When the gas-phase reaction BiH2Br → BiH + HBr is calculated with ωB97M-V//PBE0-D3(BJ) (remark: not checked against measurements; spin-orbit coupling is treated only roughly), the reaction enthalpy change, ΔH_rxn (298 K) is 89.5 kJ mol⁻¹, the Gibbs energy change on reaction at 298 K and 1 bar is 56 kJ mol⁻¹, the Gibbs energy change on reaction at 500 K and 1 bar is 33 kJ mol⁻¹ and the Gibbs energy change on reaction at 700 K and 1 bar is 10 kJ mol⁻¹.

When the gas-phase reaction MoO2Br2 + cyclo[NHSiH2NHSiH2] → MoO(cyclo[NSiH2NHSiH2])(OH)Br2 (second reactant: a molecular model of a silazane ring of two Si; surface modeled: silicon nitride) is calculated with PW6B95-D3(BJ)//ωB97X-D3(BJ) (remark: not checked against measurements; a structure keeps a stray imaginary mode), the enthalpy change from reactants to products at 298 K is -6.2 kJ mol⁻¹.

When the gas-phase reaction Al(CH3)ClI → AlI + CH3Cl is calculated with optB88-vdW//PBE0-D3(BJ) (remark: not checked against measurements), the molar enthalpy of reaction at 298 K is 269.9 kJ mol⁻¹.

We ran PBE0-D3(BJ)//ωB97X-D3(BJ) on the gas-phase ligand exchange SiH3N(CH3)2 + AlI3 → SiH3I + Al(N(CH3)2)I2 (remark: not checked against measurements) and found that its enthalpy change from reactants to products at 298 K is 13.0 kJ mol⁻¹.

When the gas-phase reaction ZrH4 + NH3 → ZrH3(NH2) + H2 is calculated with ωB97M-V//PBE0-D3(BJ) (remark: not checked against measurements), the reaction enthalpy change, ΔH_rxn (298 K) is -127.7 kJ mol⁻¹, the Gibbs energy change on reaction at 298 K and 1 bar is -130 kJ mol⁻¹, the Gibbs energy change on reaction at 500 K and 1 bar is -132 kJ mol⁻¹ and the Gibbs energy change on reaction at 700 K and 1 bar is -135 kJ mol⁻¹.

When the gas-phase reaction Si(NEtMe)4 + H2S → Si(NEtMe)3(SH) + HNEtMe is calculated with ωB97M-V//PBE0-D3(BJ) (remark: not checked against measurements), the reaction enthalpy change, ΔH_rxn (298 K) is 7.4 kJ mol⁻¹, the Gibbs energy change on reaction at 298 K and 1 bar is -6 kJ mol⁻¹, the Gibbs energy change on reaction at 500 K and 1 bar is -16 kJ mol⁻¹ and the Gibbs energy change on reaction at 700 K and 1 bar is -25 kJ mol⁻¹.

When the gas-phase reaction TaHI4 → TaI3 + HI is calculated with r2SCAN-D4//PBE0-D3(BJ) (remark: not checked against measurements), the reaction enthalpy change, ΔH_rxn (298 K) is 243.1 kJ mol⁻¹.

When the gas-phase oxidative addition CuCp + Si2H6 → Cu(SiH3)2Cp is calculated with PBE0-D3(BJ)//ωB97X-D3(BJ) (remark: the same calculation in ωB97M-V missed its lab check on transition metals' reaction enthalpies; the bond is only partly broken in the product), the enthalpy change from reactants to products at 298 K is -122.7 kJ mol⁻¹.

We ran ωB97M-V//ωB97X-D3(BJ) on the gas-phase reaction Al(CH3)3 + SiH(NH2)3 → AlH(CH3)2 + Si(CH3)(NH2)3 (second reactant: a molecular model of a hydride on nitride; surface modeled: silicon nitride) (remark: not checked against measurements; the pair has a much lower bound form, so the molecule may stay on the site instead) and found that its enthalpy change from reactants to products at 298 K is -5.0 kJ mol⁻¹, its Gibbs free energy of the products relative to the reactants at 100 °C and 1 bar is -5.7 kJ mol⁻¹, its Gibbs free energy of the products relative to the reactants at 200 °C and 1 bar is -6.3 kJ mol⁻¹, its Gibbs free energy of the products relative to the reactants at 300 °C and 1 bar is -7.0 kJ mol⁻¹ and its Gibbs free energy of the products relative to the reactants at 400 °C and 1 bar is -7.8 kJ mol⁻¹.

We ran ωB97M(2)//PBE0-D3(BJ) on the gas-phase reaction Ge(NMe2)4 → GeH(NMe2)3 + MeN=CH2 (remark: not checked against measurements) and found that its reaction enthalpy change, ΔH_rxn (298 K) is 116.5 kJ mol⁻¹.

When the gas-phase silylation MoO2(acac)2 + SiH4 → MoO2(SiH3)(acac) + Hacac (Hacac: acetylacetone (enol), acac: acetylacetonate) is calculated with PW6B95-D3(BJ)//ωB97X-D3(BJ) (remark: not checked against measurements; a species has a lower, rearranged form), the enthalpy change from reactants to products at 298 K is 96.5 kJ mol⁻¹.

When the gas-phase reaction Ru(Me-amd)2(CO)2 → Ru(Me-amd)(CH3)(CO)2 + CH3NCNCH3 (Me-amd: N,N'-dimethylacetamidinate) is calculated with ωB97M-V//PBE0-D3(BJ) (remark: not checked against measurements), the molar enthalpy of reaction at 298 K is 210.5 kJ mol⁻¹.

When the gas-phase protolysis MoCp(CO)2(NO) + HCOOH → Mo(HCOO)(CO)2(NO) + CpH is calculated with CCSD(T)//ωB97X-D3(BJ) (remark: the same calculation in ωB97M-V missed its lab check on transition metals' reaction enthalpies), the enthalpy change from reactants to products at 298 K is 100.8 kJ mol⁻¹.

When the gas-phase reaction SiCl(CH3)3 → SiCl(CH2)(CH3)2 + H is calculated with optB88-vdW//PBE0-D3(BJ) (remark: not checked against measurements), the molar enthalpy of reaction at 298 K is 418.7 kJ mol⁻¹.

We ran CCSD(T)//ωB97X-D3(BJ) on the formation of CH3Si(CH3)2SiCl3 from SiCl(CH3)3 and SiCl2 via gas-phase insertion and found that its enthalpy change from reactants to products at 298 K is -130.3 kJ mol⁻¹.

When the gas-phase reaction AlH(CH3)Br → Al(CH3)Br + H is calculated with rev-vdW-DF2//PBE0-D3(BJ) (remark: not checked against measurements), the molar enthalpy of reaction at 298 K is 337.2 kJ mol⁻¹.

When the gas-phase abstraction Ru(C2H5)Cp(CO)2 + OH → Ru(C2H4)Cp(CO)2 + H2O is calculated with PBE0-D3(BJ)//ωB97X-D3(BJ) (remark: the same calculation in ωB97M-V missed its lab check on transition metals' reaction enthalpies), the enthalpy change from reactants to products at 298 K is -110.5 kJ mol⁻¹.

We ran PBE0-D3(BJ)//ωB97X-D3(BJ) on the gas-phase oxidative addition Pt(CH3)2(cod) + NH3 → PtH(CH3)2(NH2)(cod) (cod: 1,5-cyclooctadiene) (remark: the same calculation in ωB97M-V missed its lab check on transition metals' reaction enthalpies; the path may end in a higher isomer of the product) and found that its enthalpy change from reactants to products at 298 K is 131.9 kJ mol⁻¹.

We ran r2SCAN-D4//ωB97X-D3(BJ) on the protolytic cleavage of a ligand from IrF6 by HN(CH3)2 yielding Ir(N(CH3)2)F5 and HF in the gas phase (remark: the same calculation in ωB97M-V missed its lab check on transition metals' reaction enthalpies; spin-contaminated; strong spin-orbit coupling is left out) and found that its enthalpy change from reactants to products at 298 K is -145.6 kJ mol⁻¹.

We ran ωB97M(2)//PBE0-D3(BJ) on the gas-phase reaction Al(MeCp)(CH3)2 → AlH(CH3)2 + cyclo[C(CH2)CHCHCHCH] (remark: the same calculation in ωB97M-V missed its lab check) and found that its molar enthalpy of reaction at 298 K is 194.4 kJ mol⁻¹.

When the gas-phase reaction Zr(NMe2)3(OEt) → ZrH(NMe2)3 + MeCHO is calculated with r2SCAN-D4//PBE0-D3(BJ) (remark: not checked against measurements), the reaction enthalpy change, ΔH_rxn (298 K) is 230.8 kJ mol⁻¹.

We ran PW6B95-D3(BJ)//ωB97X-D3(BJ) on the gas-phase formation of SiBr3CH3 and Al(CH3)2Br from SiBr4 and Al(CH3)3 via ligand exchange (remark: not checked against measurements) and found that its enthalpy change from reactants to products at 298 K is -108.7 kJ mol⁻¹.

We ran r2SCAN-D4//PBE0-D3(BJ) on the gas-phase reaction Y(NMe2)3 + NH3 → Y(NH2)(NMe2)2 + HNMe2 (remark: not checked against measurements) and found that its reaction enthalpy change, ΔH_rxn (298 K) is -1.9 kJ mol⁻¹.

We ran ωB97M-V//ωB97X-D3(BJ) on the gas-phase abstraction SiH(CH3)3 + H → SiH(CH2)(CH3)2 + H2 and found that its enthalpy change from reactants to products at 298 K is -7.0 kJ mol⁻¹, its Gibbs free energy of the products relative to the reactants at 100 °C and 1 bar is -19.7 kJ mol⁻¹, its Gibbs free energy of the products relative to the reactants at 200 °C and 1 bar is -23.1 kJ mol⁻¹, its Gibbs free energy of the products relative to the reactants at 300 °C and 1 bar is -26.5 kJ mol⁻¹ and its Gibbs free energy of the products relative to the reactants at 400 °C and 1 bar is -30.0 kJ mol⁻¹.